BaSrAgSb [F-43m], neutral Ag-on-Sr antisite, 32-atom cell / HSE06 hybrid DFT (remark: doubtful: the k-mesh, or the interpolation on it, may be too coarse) / theoretical largest gap near E_F: 0.496 eV
Hf4Se, (100) film, ~8 Å thick, outermost Hf replaced by Zr / r2SCAN meta-GGA / work function φ: 3.1 eV